With WC, we obtain for AgAlGeSe2S2 (space group C2) a formation energy referenced to the I-4 phases of AgAlGeSe4 and AgAlGeS4 of 1.639 meV per atom.